compound & case & method & remark & result \\
\hline
gas-phase oxidative addition CoCp(CO) + SiH4 → CoH(SiH3)Cp(CO) & - & PBE0-D3(BJ)//ωB97X-D3(BJ) & the same calculation in ωB97M-V missed its lab check on transition metals' reaction enthalpies & 298 K reaction enthalpy -66.1 kJ/mol \\
Nb(CH$_3$O)$_5$ + SiH$_4$ → Nb(CH$_3$O)$_4$(SiH$_3$) + CH$_3$OH (silylation, gas phase) & - & ωB97M-V//ωB97X-D3(BJ) & not checked against measurements & 298 K reaction enthalpy 115.2 kJ/mol; molar Gibbs energy change on reaction at 100 °C and a pressure of 1 bar 103.2 kJ/mol; molar Gibbs energy change on reaction at 200 °C and a pressure of 1 bar 99.9 kJ/mol; molar Gibbs energy change on reaction at 300 °C and a pressure of 1 bar 96.7 kJ/mol; molar Gibbs energy change on reaction at 400 °C and a pressure of 1 bar 93.5 kJ/mol \\
the gas-phase reaction GaCl2(NiPr2) → GaCl2(NHiPr) + propene & - & PBE0-D3(BJ) & not checked against measurements & ΔH_298K for the reaction 76.1 kJ/mol; entropy of reaction at 298 K and 1 bar 196 J/(mol K) \\
the gas-phase oxidative addition WCp2 + Si2H6 → W(SiH3)2Cp2 & - & PBE0-D3(BJ)//ωB97X-D3(BJ) & the same calculation in ωB97M-V missed its lab check on transition metals' reaction enthalpies; strong spin-orbit coupling is left out & 298 K reaction enthalpy -226.7 kJ/mol \\
the gas-phase reaction MoH2Cp2 + Si(OH)(NH2)3 → MoH2(OSi(NH2)3)Cp + CpH & second reactant: a molecular model of a silanol on nitride; surface modeled: silicon nitride & r2SCAN-D4//ωB97X-D3(BJ) & not checked against measurements & 298 K reaction enthalpy 121.7 kJ/mol \\
gas-phase reaction CH3CH(CH3)NHCCH → CH3CHCH3 + CHCNH & - & RPBE//PBE0-D3(BJ) & not checked against measurements & ΔH_298K of reaction 213.2 kJ/mol \\
the gas-phase reaction AlF2I → AlFI + F & - & RPBE//PBE0-D3(BJ) & not checked against measurements & ΔH_298K of reaction 597.2 kJ/mol \\
the gas-phase ligand exchange In(CH3)3 + SiH(CH3)3 → InH(CH3)2 + Si(CH3)4 & - & ωB97M-V//ωB97X-D3(BJ) & not checked against measurements & 298 K reaction enthalpy -28.5 kJ/mol; molar Gibbs energy change on reaction at 100 °C and a pressure of 1 bar -19.2 kJ/mol; molar Gibbs energy change on reaction at 200 °C and a pressure of 1 bar -17.5 kJ/mol; molar Gibbs energy change on reaction at 300 °C and a pressure of 1 bar -15.9 kJ/mol; molar Gibbs energy change on reaction at 400 °C and a pressure of 1 bar -14.4 kJ/mol \\
gas-phase reaction Si(OCH3)3(CH2CH2CH3) + Si(CH3)(OSiH3)3 → Si(CH3)(OCH3)2(CH2CH2CH3) + Si(OCH3)(OSiH3)3 & second reactant: a molecular model of a methyl; surface modeled: a low-k organosilicate & PW6B95-D3(BJ)//ωB97X-D3(BJ) & not checked against measurements & 298 K reaction enthalpy 9.4 kJ/mol \\
gas-phase ligand exchange CuCl + SiH3N(CH3)2 → Cu(N(CH3)2) + SiH3Cl & - & r2SCAN-D4//ωB97X-D3(BJ) & not checked against measurements & 298 K reaction enthalpy 86.2 kJ/mol \\
gas-phase ligand exchange Cu(Me-amd) + SiH2Cl2 → CuCl + SiH2ClN(C(CH3)(NCH3))(CH3) & Me-amd: N,N'-dimethylacetamidinate & ωB97M-V//ωB97X-D3(BJ) & not checked against measurements & 298 K reaction enthalpy -63.4 kJ/mol; molar Gibbs energy change on reaction at 100 °C and a pressure of 1 bar -57.0 kJ/mol; molar Gibbs energy change on reaction at 200 °C and a pressure of 1 bar -54.8 kJ/mol; molar Gibbs energy change on reaction at 300 °C and a pressure of 1 bar -52.6 kJ/mol; molar Gibbs energy change on reaction at 400 °C and a pressure of 1 bar -50.3 kJ/mol \\
gas-phase formation of Mo(NH$_2$NH)F$_5$ and HF from MoF$_6$ and N$_2$H$_4$ by protonolysis & - & PBE0-D3(BJ)//ωB97X-D3(BJ) & the same calculation in ωB97M-V missed its lab check on transition metals' reaction enthalpies & 298 K reaction enthalpy -35.3 kJ/mol \\
gas-phase reaction WOI4 → WI4 + O & - & PBE0-D3(BJ) & not checked against measurements & ΔH_298K of reaction 529.4 kJ/mol; entropy of reaction at 298 K and 1 bar 140 J/(mol K) \\
gas-phase ligand-exchange reaction Zn(CH$_3$)$_2$ + AlH$_3$ → ZnH(CH$_3$) + AlH$_2$(CH$_3$) & - & r2SCAN-D4//ωB97X-D3(BJ) & not checked against measurements & 298 K reaction enthalpy -18.9 kJ/mol \\
gas-phase reaction SiH4 → SiH3 + H & - & ωB97M-V//PBE0-D3(BJ) & not checked against measurements & ΔH_298K of reaction 386.8 kJ/mol \\
the gas-phase protolysis MoCl4 + HI → MoCl3I + HCl & - & CCSD(T)//ωB97X-D3(BJ) & the same calculation in ωB97M-V missed its lab check on transition metals' reaction enthalpies & 298 K reaction enthalpy -15.3 kJ/mol \\
the gas-phase reaction IrHF2 → IrF + HF & - & r2SCAN-D4//PBE0-D3(BJ) & not checked against measurements; spin-orbit coupling is treated only roughly & ΔH_298K for the reaction 238.4 kJ/mol \\
the gas-phase reaction Ir(thd)(CO)2 + NH3 → Ir(NH2)(CO)2 + Hthd & thd: 2,2,6,6-tetramethyl-3,5-heptanedionato & PBE0-D3(BJ) & not checked against measurements & ΔH_298K for the reaction 125.6 kJ/mol; entropy of reaction at 298 K and 1 bar 51 J/(mol K) \\
gas-phase reaction SeHEt → SeH2 + C2H4 & - & CCSD(T)//PBE0-D3(BJ) & not checked against measurements & ΔH_298K for the reaction 84.1 kJ/mol \\
gas-phase reaction InCl2(NHiPr) → InCl2(NH2) + propene & - & ωB97M(2)//PBE0-D3(BJ) & not checked against measurements & ΔH_298K for the reaction 69.8 kJ/mol \\
gas-phase reaction SiH2F2 → SiHF + HF & - & CCSD(T)//PBE0-D3(BJ) & not checked against measurements & ΔH_298K of reaction 341.8 kJ/mol \\
gas-phase reaction Ru(chd)(CO)2 + Si(OH)2(OSiH3)2 → RuH(OSi(OH)(OSiH3)2)(chd)(CO)2 & second reactant: a molecular model of a geminal silanol; surface modeled: silica; chd: 1,3-cyclohexadiene & PBE0-D3(BJ)//ωB97X-D3(BJ) (ωB97X-V for some structures) & not checked against measurements; the new group bends back onto the metal, which a surface may not allow & 298 K reaction enthalpy -31.1 kJ/mol \\
the gas-phase reaction CH2CHCHCCCH2 → CH2CCHCCCH2 + H & - & optB88-vdW//PBE0-D3(BJ) & not checked against measurements & ΔH_298K of reaction 376.8 kJ/mol \\
the gas-phase abstraction MoF5 + H → MoF4 + HF & - & PBE0-D3(BJ)//ωB97X-D3(BJ) & the same calculation in ωB97M-V missed its lab check on transition metals' reaction enthalpies & 298 K reaction enthalpy -168.1 kJ/mol \\
gas-phase reaction Si(CH3)3(OC(CF3)(CHC(CF3)(O))) → Si(CH2)(CH3)(OC(CF3)(CHC(CF3)(O))) + CH4 & - & RPBE//PBE0-D3(BJ) & not checked against measurements & ΔH_298K of reaction 95.5 kJ/mol \\
gas-phase formation of Zr(CH$_3$O)Cl$_3$ and HCl from ZrCl$_4$ and CH$_3$OH by protonolysis & - & CCSD(T)//ωB97X-D3(BJ) & the same calculation in ωB97M-V missed its lab check on transition metals' reaction enthalpies & 298 K reaction enthalpy -10.7 kJ/mol \\
gas-phase reaction CH3N(CH3)CHCH2 → HN(CH3)2 + C2H2 & - & optB88-vdW//PBE0-D3(BJ) & not checked against measurements & ΔH_298K of reaction 175.8 kJ/mol \\
gas-phase reaction H2O + Si(NH2)4 → NH3 + Si(OH)(NH2)3 & second reactant: a molecular model of an amino group; surface modeled: silicon nitride & PW6B95-D3(BJ)//ωB97X-D3(BJ) & not checked against measurements & 298 K reaction enthalpy -45.6 kJ/mol \\
gas-phase formation of CrO$_2$(HCOO)Cl and HCl from CrO$_2$Cl$_2$ and HCOOH by protonolysis & - & r2SCAN-D4//ωB97X-D3(BJ) & the same calculation in ωB97M-V missed its lab check on transition metals' reaction enthalpies & 298 K reaction enthalpy 34.2 kJ/mol \\
the gas-phase reaction MoH2Cp2 + Si(O)(OSiH3)2 → MoH(OSiH(OSiH3)2)Cp2 & second reactant: a molecular model of a silanone, which is an Si=O; surface modeled: silica & ωB97M-V//ωB97X-D3(BJ) & not checked against measurements & 298 K reaction enthalpy -201.6 kJ/mol; molar Gibbs energy change on reaction at 100 °C and a pressure of 1 bar -127.2 kJ/mol; molar Gibbs energy change on reaction at 200 °C and a pressure of 1 bar -107.2 kJ/mol; molar Gibbs energy change on reaction at 300 °C and a pressure of 1 bar -87.5 kJ/mol; molar Gibbs energy change on reaction at 400 °C and a pressure of 1 bar -67.9 kJ/mol \\
gas-phase reaction Lu(OiPr)3 → LuH(OiPr)2 + Me2CO & - & ωB97M-V//PBE0-D3(BJ) & not checked against measurements & ΔH_298K for the reaction 211.8 kJ/mol; G(products) − G(reactants) at 298 K and 1 bar 160 kJ/mol; G(products) − G(reactants) at 500 K and 1 bar 123 kJ/mol; G(products) − G(reactants) at 700 K and 1 bar 85 kJ/mol \\
gas-phase reaction Pb(NEt2)4 → Pb(NHEt)(NEt2)3 + C2H4 & - & ωB97M-V//PBE0-D3(BJ) & not checked against measurements & ΔH_298K for the reaction 78.3 kJ/mol; G(products) − G(reactants) at 298 K and 1 bar 25 kJ/mol; G(products) − G(reactants) at 500 K and 1 bar -11 kJ/mol; G(products) − G(reactants) at 700 K and 1 bar -46 kJ/mol \\